{"formula": "gaseous CaMe2⁻", "case": "doublet, anion of: dimethylcalcium", "xc": "ωB97X-D3(BJ)", "Hirshfeld charge q(Ca) [e]": 0.06, "sum of Hirshfeld atomic charges within each CH3 ligand [e]": -0.53, "Hirshfeld ρs(Ca)": 0.91, "Hirshfeld spin population of each methyl group bound to the central atom": 0.04}